First-principles data

We ran RPBE ΔSCF on r2SCAN+rVV10 geometries on a surface Ti atom (bonded to 8 Si, and to N of the adsorbate; 0.2 Å above the adsorbate-free surface's top heavy atom) beside intact adsorbed Zr(NMe2)4 on bare C54-TiSi2(001) (coverage 0.64 per nm²) (remark: its lab check passed, but had no case like this; the thin slab distorts; the surface is metastable, as it has a lower form; its calibration, in a metal, may not carry over; a bond of the surface opens) and found that its Ti 2p3/2 binding energy (referenced to the Fermi level, calibrated to one measured line) is 454.03 eV.
When the recoil ejection of SiO from the surface of Si0.5Ge0.5 (100) (2×1) dimer-reconstructed surface, one H per dimer atom, with 0.8 extra O/nm² (10.31 eV recoil along the outward surface normal applied to SiO as a unit, bridging ligands included, 3 Si-Ge and 1 O-Si surface bonds, Si 2.83 Å beneath the topmost atom, 1.22 nm² supercell, T = 0 K, single MD trajectory) is calculated with r2SCAN molecular dynamics, the change in potential energy ΔU at t = 87.3 fs is 7.27 eV, the change in potential energy ΔU at t = 105.3 fs is 7.38 eV, the change in potential energy ΔU at t = 123.3 fs is 7.62 eV, the change in potential energy ΔU at t = 142.8 fs is 7.64 eV and the change in potential energy ΔU at t = 162.3 fs is 7.63 eV.
We ran DFT (r2SCAN) on B on Al's site next to Sc on Al's site in wurtzite AlN (space group P63mc) (in its lowest form at each charge) (remark: not checked against measurements) and found that its relaxation volume ΔV_rel of the -1 charge state, Fermi energy at the valence band edge is -1.2 Å³, its relaxation volume in charge state -1 with the Fermi level at the conduction band minimum is -8.0 Å³, its slope of defect formation energy vs. (001) biaxial tensile strain, charge state -1, Fermi level at VBM is -149 meV/%, its strain derivative of the defect formation energy for uniaxial stress along [100] (tensile strain positive), charge state -1, E_F at the VBM, minimum over defect orientations is -81 meV/% and its maximum strain derivative of the defect formation energy over orientations, uniaxial tension along [100], charge state -1, Fermi level at the VBM is -36 meV/%.
We ran rev-vdW-DF2 with HSE06 band edges on the titanium interstitial (Ti_i) in ZnMgSe2 (space group #115) (chemically ordered alloy, elemental reservoirs (Δμ_i = 0 for all species)) (remark: a lower state may be missing; not checked against measurements) and found that its defect formation energy at mid-gap is 1.34 eV and its thermodynamically stable charge state at E_F = E_VBM + E_g/2 is 2 e.
When the intermediate formed during In–N scission of the InN model cluster In(OH)2(H2O)-NHIn(OH)2(H2O) by aqueous H3PO4 (3 further explicit waters, etchant at 1 mol/L, a path on which the metal first binds the new group; at this point: with the bond whole and a new group other than water on the metal) is calculated with B3LYP-D4/C-PCM, the length of the In–N bond to the leaving group is 2.193 Å.
We ran DFT (r2SCAN) on fluorine substituting for oxygen in amorphous indium gallium zinc oxide (In:Ga:Zn = 1:4:1) (charge -1, as a fluoride ion, with two electrons trapped near it, with F bonded to Ga at 1.95 Å, Ga at 2.16 Å, In at 2.37 Å) (remark: a learned potential made the glass) and found that its harmonic wavenumber of the highest localised defect vibration (host immobilised) is 385 cm^-1 and its Bader charge of that F is -0.81 e.
We ran ωB97M-V//ωB97X-D3(BJ) on the gas-phase dissociation MgCp(NHtBu)⁻ → Mg(NHtBu) + Cp⁻ (remark: not checked against measurements; the ion is at best metastable) and found that its dissociation energy (T = 0 K) is 1.74 eV.
We ran RPBE on Zn at the Ir/TaN coincidence phase boundary, (111) plane of Ir against the Ta-terminated (0001) plane of WC-type TaN (solute coverage 1 atom per 1.02 nm², 16:13 coincidence cell, 13.9° rotation, TaN strained 2.7% and 2.7%) (remark: not checked against measurements; an idealized interface, with no sites tried inside the TaN) and found that its minimum segregation energy over all sites, relative to a substitutional site in bulk Ir (negative if bound) is -0.25 eV.
When MoO2I2* → MoOI2* + O* on Mo(110) precovered with 10.7 H/nm² (periodic surface cell of 1.12 square nanometres) is calculated with harmonic transition-state theory on r2SCAN+rVV10//rev-vdW-DF2 (remark: the same calculation in rev-vdW-DF2 missed its lab check on clean surfaces' barriers; may be too fast, as any rise to the separated fragments isn't counted), the log10 of the reactive sticking coefficient at 300 °C, neglecting site blocking by the layer is 0.0.
When the aqueous cleavage of the Si-N bond of Si(OSiH3)(NH2)2-NHSiH3 (a cluster model of silicon oxynitride) by two HF (3 further explicit waters, etchant at 1 mol/L, its parts already together, associative path) is calculated with r2SCAN-D4/SMD//B3LYP-D4 (remark: this method missed its lab check; the change with temperature is unreliable; probably overstates the barrier, as another protonated group would leave first; another path, with a much lower barrier, may be taken instead; ωB97M-V's Si-N barriers are far below those from measured etch rates), the common logarithm of the transition-state theory (TST) rate per bond per second with 1 molar pre-associated etchant at 80 °C is 9.0.
When the gas-phase protolysis B(CH3)3 + CH3SH → B(CH3)2(SCH3) + CH4 is calculated with CCSD(T)//ωB97X-D3(BJ), the Δ_rH(298 K) is -91.8 kJ mol⁻¹.
When the arsenic interstitial (As_i) in h-boron nitride (space group #194) is calculated with DD-RSH-CAM, the nearest-neighbour distance d_NN of As (neighbour: B), charge -3 is 2.05 Å.
When silver incorporated on the silicon sublattice (AgSi) in alpha-quartz silicon dioxide (space group #154) (total spin moment of 2 μB in the +1 charge state and 1 μB in the 0 charge state) is calculated with DD-r2SCAN (remark: the same atoms are lower as another defect; such values missed their lab check), the free-to-bound emission linewidth at 0 K (hole capture in charge state 0) is 0.53 eV.
When the ligand transfer F* + SnCl4 → Cl* + SnFCl3, which hands Cl to a top Hf atom (originally bonded to 6 F) on HfF4 in amorphous form (in-plane supercell area: 1.39 nm2) is calculated with rev-vdW-DF2//r2SCAN+rVV10 (remark: not checked against measurements; one site of one small amorphous model), the E_ads before reaction (negative = bound) is -0.53 eV, the reaction energy at infinite separation of both reactants and products is 0.55 eV, the energy of the adsorbed products relative to the separated reactants, before desorption is -0.19 eV and the desorption energy of the volatile product is 0.73 eV.
When Mo on Ge's site in Ge4SeS3 (space group P-1) (an ordered alloy, on the 2i site with 3 S neighbours at a mean 2.44 Å, in the growth that favours it most, with chemical potentials relative to the elements of -1.78 eV for Mo and 0 eV for Ge) is calculated with r2SCAN+rVV10 with HSE06 band edges (remark: not checked against measurements), the formation energy in the +1 charge state with the Fermi level at the valence band maximum is 1.92 eV, the formation energy in the 0 charge state with the Fermi level at the valence band maximum is 2.63 eV, the formation energy in the -1 charge state with the Fermi level at the valence band maximum is 3.66 eV, the formation energy in the -2 charge state with the Fermi level at the valence band maximum is 4.89 eV and the defect formation energy at mid-gap is 2.63 eV.
When lead incorporated on the boron sublattice (PbB) in Al7BN8 (space group #8) (chemically ordered alloy, elemental reservoirs (Δμ_i = 0 for all species)) is calculated with hybrid DFT (HSE06) (remark: not checked against measurements), the defect formation energy at mid-gap is 3.47 eV, the thermodynamically stable charge state at E_F = E_VBM + E_g/2 is 1 e, the formation energy in the +1 charge state with the Fermi level at the valence band maximum is 0.95 eV, the formation energy in the 0 charge state with the Fermi level at the valence band maximum is 3.75 eV and the formation energy in the -1 charge state with the Fermi level at the valence band maximum is 6.58 eV.
We ran r2SCAN on HSE06 geometries on the complex formed by the oxygen interstitial and a substitutional sulfur dopant (O_i–S_Ge) in diamond-cubic germanium (space group #227) (at the measured lattice, charge +1, spin 1/2, about C1 symmetry, nucleus: Ge with 4 Ge at 2.44 to 2.45 Å, 3.94 Å from the atom with the most spin) (remark: the isotropic part lacks core polarization) and found that its ⁷³Ge Fermi contact hyperfine interaction is -20.6 MHz and its ⁷³Ge dipolar hyperfine constant T (A∥ = a_iso + 2T) is -1.34 MHz.
We ran r2SCAN+rVV10 on a free-standing (111) slab of polar orthorhombic (Pca21) HfO2 with 10 cation layers (bulk polarization along c, pristine surfaces) (remark: this method missed its lab check) and found that its percentage change from bulk in the separation of cation layers 7 and 8 (labelled from the positively polarised face) is 0.7 %, its percentage change from bulk in the separation of cation layers 8 and 9 (labelled from the positively polarised face) is 0.6 % and its percentage change from bulk in the separation of cation layers 9 and 10 (labelled from the positively polarised face) is 0.2 %.
We ran r2SCAN+rVV10 on the reaction NMe2* → MeN=CH2* + H* (ligand's decomposition on a metal; following HNMe2 → NMe2* + H) on adsorbate-free Cu(111) (0.88 nm² simulation cell) and found that its Bader charge of the reacting C atom at the transition state is 0.48 e, its Bader charge of the reacting N atom at the transition state is -1.16 e and its Bader charge of the reacting H atom at the transition state is -0.17 e.
When the reaction Sn(SCH3)* + 3 F* → Sn vacancy + SnF3(SCH3)(g) at a top Sn atom (originally bonded to 6 F) on SnF4 (001) surface (in-plane supercell area: 1.65 nm2) is calculated with HSE06-D3(BJ)//r2SCAN+rVV10 (remark: not checked against measurements), the E_des of the etch product is 4.22 eV.
When nickel at a coherent Σ3 (111)[1-10] twin boundary in face-centered cubic rhodium (substituted for Rh, areal solute concentration 3.2 atoms/nm²) is calculated with LDA + Landauer transport (remark: the same calculation in r2SCAN missed its lab check on pure metals' clean boundaries; what a magnetic solute adds depends strongly on the functional; the functionals differ on the solute's moment; may not be converged; its magnetic state is unsure), the ΔRA relative to the clean boundary is 0.0695 fΩ m², the resistance–area product (RA) is 0.147 fΩ m², the electron reflection coefficient R (mean) is 24.4 % and the areal Landauer conductance is 1.665 ×10¹⁵ S/m².
When the complex formed by a copper vacancy and magnesium incorporated on the copper sublattice (VCu–MgCu) in dicopper oxide (space group #224) (most stable geometry for each charge state) is calculated with DFT (r2SCAN) (remark: not checked against measurements), the lowest principal elastic dipole moment at charge 0 (positive sign: defect expands the lattice) is -19.1 eV, the second-largest principal component of the elastic dipole tensor for charge state 0 (positive if the defect expands the lattice) is -14.7 eV and the P_1 in the 0 charge state (elastic dipole principal values ordered P_1 ≥ P_2 ≥ P_3, positive for dilatation of the crystal) is -13.6 eV.
We ran r2SCAN + T-matrix and Boltzmann transport on a substitutional bromine dopant (BrSi) in elemental silicon-I (q = +2, S = 1/2, n_def = 1 × 10²⁰ cm⁻³, no scattering by free electrons or holes) (remark: this method missed its lab check on dopants that give free carriers; leaves out scattering by the defect's spin or reorientation; rough, as an atom is too loosely held to be harmonic) and found that its lattice thermal conductivity κ_L at 300 K for a boundary mean free path of 20 nm is 12.8 W m-1 K-1, its lattice thermal conductivity κ_L at 300 K for a boundary mean free path of 100 nm is 22.5 W m-1 K-1 and its lattice thermal conductivity κ_L at 300 K for a boundary mean free path of 1000 nm is 30.5 W m-1 K-1.
We ran LC-ωPBE-D3(BJ)/SMD//B3LYP-D4 on Zr-O bond breaking by HF(aq) plus H3O⁺(aq) in ZrO2 modeled as a Zr(OH)F2-OZr(OH)3 cluster (3 additional explicit water molecules, 1 M preassociated etchant, incoming ligand binds to the metal first) (remark: this method missed its lab check; the change with temperature is unreliable; the metal has fewer neighbors than in many solids, so may react far more easily than its film; the metal may hold too few waters; ωB97M-V's barriers on metals are below measured ones; forms with a further bridge, which can be much lower, were left out) and found that its common logarithm of the transition-state theory (TST) rate per bond per second with 1 molar pre-associated etchant at 80 °C is 4.2.
We ran r2SCAN with a full core hole on an O atom (neighbours Ga at 1.89 Å (which has 4 O), Ga at 1.91 Å (4 O), Ga at 1.92 Å (4 O), Zn at 2.41 Å (4 O)) in amorphous oxide of Ga and Zn in the atomic ratio 2:1 (undefected host, quenched structure no. 7, broadening width 1 eV, energies corrected to reproduce the experimental peak in ZnO) (remark: not checked against measurements; a learned potential made the glass) and found that its X-ray absorption cross-section σ at O K-edge peak 1 of 2 is 1.78 Mb and its O K-edge XAS intensity at the top of peak 2 of 2 (as a cross section) is 0.92 Mb.
We ran RPBE on r2SCAN geometries on iridium incorporated on the carbon sublattice (IrC) in ditantalum carbide (space group #164) (remark: not checked against measurements) and found that its solution energy of Ir relative to bulk Ir and diamond is 6.25 eV.
When an O atom (bonded to 3 In; 2.98 Å from the defect) at interstitial H (charge +1; as a hydroxyl; nearest metals In at 2.6 Å, Zn at 2.6 Å, In at 2.7 Å, In at 2.7 Å and In at 3.0 Å) in amorphous In-Zn oxide (In:Zn = 2:1) is calculated with HSE06 on r2SCAN geometries (remark: such values missed their lab check; a learned potential made the glass; includes a lasting rearrangement of the glass), the ¹⁷O quadrupole coupling constant (C_Q) is 4.15 MHz.
When an O vacancy holding two H in amorphous InGaZnO4 (cooled at 3 K/ps) (site mean) is calculated with HISS + transition-state theory with r2SCAN prefactors (remark: a learned potential made the glass; not checked against measurements; only 4 of 8 sites gave a value; in r2SCAN it would probably ionise first at some sites), the log10(Γ/s⁻¹) of the minimum-barrier 2 H(metal) → H(metal) + hydroxyl transition, q = 0, T = 100 °C is -5.8, the log10(Γ/s⁻¹) of the minimum-barrier 2 H(metal) → H(metal) + hydroxyl transition, q = 0, T = 250 °C is -0.5 and the log10(Γ/s⁻¹) of the minimum-barrier 2 H(metal) → H(metal) + hydroxyl transition, q = 0, T = 400 °C is 2.6.
When gaseous La(NHMe)3 (name: tris(methylamido)lanthanum) is calculated with ωB97M-V//ωB97X-D3(BJ), the ΔE for cation relaxation from the neutral equilibrium structure to a rearranged structure is -0.70 eV.
We ran rev-vdW-DF2 on Rh(C2H4) adsorbed on the mixed aluminum/rhodium-terminated (110) face of RhAl already covered with 4.0 Al(CH3) species per square nanometer (periodic surface cell of 1.01 square nanometres) (remark: this method missed its lab check on clean surfaces) and found that its formation energy w.r.t. Rh(s) + CH4(g) + H2(g) is 0.67 eV and its weakening of adsorption relative to the clean surface (positive if weaker) is -1.33 eV.
We ran r2SCAN+rVV10 on an individual Zr atom on the (100) surface of Au (remark: this method missed its lab check on metal adatoms; probably depends on the cell's size; one such structure, met by chance) and found that its E_ads (free-atom reference) after it has entered or rearranged the surface is -6.539 eV.
When the transition state of the gas-phase reaction MoH2Cp2 + Si(OCH3)(OSiH3)3 → MoH2(CH3O)Cp + Si(OSiH3)3(cyclo[CHCHCHCHCH]) (singlet path; second reactant: a molecular model of a methoxy group; surface modeled: silica) is calculated with ωB97X-D3(BJ), the imaginary frequency magnitude is 232 cm^-1 and the Hirshfeld partial charge summed over the first reactant's atoms is 0.16 e.